methyl-functionalized amorphous SiO2 (model of SiOCH) with 2.8 Si-CH3/nm² and 1.4 OH/nm², reaction O-H* + Ge2H6 → O-GeH2(GeH3)* + H2, 1.45 nm² slab cell, gas phase at 10 Pa by transition-state theory on rev-vdW-DF2//r2SCAN+rVV10 (remark: this method missed its lab check on sticking probabilities; one patch of a glass that a learned potential made; the slab may have a lower form) => Arrhenius activation energy of the reaction from the adsorbed state at 250 °C 1.78 eV, log10 of the rate constant from the adsorbed state in s⁻¹ at 250 °C -5.3, log kb (base 10, backward reaction, s⁻¹) at 250 °C -7.7, log10 of the reaction probability per surface collision at 250 °C -18.0